Computed values

When an arsenic dopant on a silicon site ($\mathrm{As_{Si}}$) (site 9 of 9) in CSi$_3$ (Pm) (substitution level 1/18) is calculated with r²SCAN, the density of states within about 0.4 eV of the Fermi level is 0.143 states/eV per atom.

We ran r2SCAN+rVV10 on sodium iron arsenide (P4/nmm) and found that its density of states within about 0.4 eV of the Fermi level is 0.522 states/eV per atom.

When Nb4CoSi (P4/mcc) is calculated with GGA-PBE, the density of states within about 0.4 eV of the Fermi level is 0.937 states/eV per atom.

When HfNb3Ti2C6 (C2/m) is calculated with GGA-PBEsol, the density of states within about 0.4 eV of the Fermi level is 0.307 states/eV per atom.